LDA run on Ca5Pd4Ag (P4/mmm, tetragonal), (1 1 0) slab, d_slab = 5.0 Å finished: density of states within about 0.2 eV of the Fermi energy = 0.402 states/eV per atom
r2SCAN run on Nb2In5, (100) surface slab, ca. 10 Å thick, outermost indium exchanged for aluminum finished: density of states within about 0.2 eV of the Fermi energy = 0.722 states/eV per atom
r2SCAN+SOC run on ZrTiSn (P-62m, hexagonal), (10-10) slab, d_slab = 6.4 Å finished: density of states within about 0.2 eV of the Fermi energy = 1.632 states/eV per atom
HSE06 run on TiPd (P4/mmm, tetragonal), (1 1 0) slab, d_slab = 9.9 Å finished: density of states within about 0.2 eV of the Fermi energy = 1.023 states/eV per atom